Q: What does r²SCAN give for V9Cr3Ni4 in P42/mmc?
A: The net magnetization is 0.00 μB per atom.

Q: What does r²SCAN give for Sr3ZnTcO6 in R-3c?
A: The calculated density is 5.74 g cm⁻³, the energy relative to the most stable decomposition products is 33 meV atom⁻¹ and the cohesive energy per atom is 5.22 eV atom⁻¹.

Task: estimate the r²SCAN result for Al2B5 in P-3m1.
Answer: formation enthalpy -0.03 eV atom⁻¹

Q: What does r2SCAN+D4 give for Bi$_4$As$_2$Se$_3$ in P$\bar{3}$m1?
A: The net magnetization is 0.00 μB per atom.

Task: estimate the r²SCAN result for Fe$_4$AlGeO$_8$ in P2$_1$3.
Answer: highest magnetic moment on any atom 3.57 μ_B, J$_s$ 0.58 T and min(E$_{non}$-FM) − E$_{FM}$ -113 meV per magnetic atom

Q: What does the learned potential PET-MAD, at its own relaxed structure and not DFT's give for CaCu$_4$O$_3$ in P$\bar{1}$?
A: The MLIP-relaxed volume is 13.28 Å^3/atom, the MLIP formation energy (MLIP-relaxed structures) is -1.090 eV atom⁻¹ and the MLIP energy above competing phases (MLIP-relaxed structures) is 104 meV atom⁻¹.

Q: What does r²SCAN give for Th$_2$GaP in Cmcm?
A: The rigidity modulus is 48 GPa and the E is 124 GPa.

Task: estimate the r²SCAN result for Mn2AuGa in I4/mmm.
Answer: cell volume per atom 15.8 Å^3/atom

Task: estimate the PBEsol+DMFT at 600 K with a fixed double counting, paramagnetic result for Lu2Co15Ru2 in R-3m (double counting: fixed, kelvin: 600).
Answer: charge gap of the paramagnetic DMFT solution 0.0 eV, ratio of the DMFT effective mass to the band mass 2.00, electronic specific heat coefficient γ per formula unit from dynamical mean-field theory 231.5 mJ/(mol K²), DMFT long-time local moment along one axis in the paramagnetic state, maximum over sites 0.70 μ_B and largest single-axis instantaneous local moment from dynamical mean-field theory 1.60 μ_B

Q: What does r²SCAN give for Ru$_7$C in P$\bar{3}$m1?
A: The formation enthalpy is 0.06 eV atom⁻¹.

Task: estimate the r²SCAN result for Gd3In5S12 in P3m1.
Answer: formation enthalpy -1.31 eV atom⁻¹

Task: estimate the r2SCAN+rVV10 result for FeGeTe$_3$ in R3m.
Answer: calculated density 6.55 g cm⁻³, energy relative to the most stable decomposition products 59 meV atom⁻¹, cohesive energy per atom 3.33 eV atom⁻¹ and density of states at the Fermi level 0.52 per eV per atom